Calculations on CoGeF4 (space group C2/c) (at 3 GPa) with r2SCAN+rVV10 yield a maximum site-projected spin moment of 2.661 μB. With rev-vdW-DF2, we obtain for Mg1 Pb1 Se2 (space group Pmmn) a volume of 29.1 Å3/atom. With r²SCAN, we obtain for Mg1 Mo2 N4 Zn1 (space group P-3m1) (-1.2% uniaxial strain along [0001]) (remark: doubtful) an electron effective mass of 0.57 m_0. With PBEsol, we obtain for As1 B1 Sn2 (space group Cmcm) a volume of 19.8 Å3/atom. Calculations on Au2 Bi2 In1 (space group P21/m) with SevenNet-0 (machine-learned potential) (remark: doubtful: it relaxed to a cell whose proportions differ from the given one's by over 8%) yield a volume of 26.8 Å3/atom. Calculations on Au1 C2 U1 (space group P4/nmm) with HSE06 yield a total magnetic moment per atom of 0.58 μB per atom. Calculations on Ta4Fe2B (space group Fd-3m) with PBE yield a total magnetic moment per atom of 0.00 μB per atom. Calculations on C5H4F2OS2 (space group C2/c) (+1% biaxial strain in the (100) plane) with RS-DDH yield a calculated bandgap of 6.40 eV. Calculations on Ag1 Al2 Na1 Te4 (space group I-4) with SG4 yield a volume of 31.6 Å3/atom. Calculations on Co1 Ta1 (space group Pm-3m) (-3% biaxial strain in the (001) plane, other dimensions held) with r2SCAN+SOC (remark: not the ground state) yield a total magnetic moment per atom of 0.90 μB per atom. Calculations on Cu3 Nb2 (space group P4/nmm) with MS-PBEl yield a density of states N(E) averaged over approximately EF ± 0.2 eV of 0.787 states/eV per atom. With PET-OMAD-S (machine-learned potential), we obtain for Ga4 N7 Y3 (space group R3m) a c44 of 3.62 GPa and a Poisson's ratio from the Hill-averaged bulk and shear moduli of 0.411. Calculations on Ag2 Mg1 Se1 Si1 Te3 (space group Cm) with r²SCAN yield an incompressibility of 45 GPa. Calculations on ZnTiN2 (space group I41/amd) with LDA yield a density of states N(E) averaged over approximately EF ± 0.2 eV of 0.083 states/eV per atom. With PBEsol, we obtain for CrMo2C2 (space group R-3m) a c13 of 240.2 GPa, a c33 of 424.8 GPa, a c44 of 110.5 GPa, a maximum site-projected spin moment of 1.149 μB, a Poisson's ratio from the Hill-averaged bulk and shear moduli of 0.330 and an isotropic aggregate VP of 7.195 km/s. With PBEsol, we obtain for Ga1 Mn1 Mo4 Se8 (space group F-43m) (-3% biaxial strain in the (111) plane, other dimensions held) a total magnetic moment per atom of 0.29 μB per atom.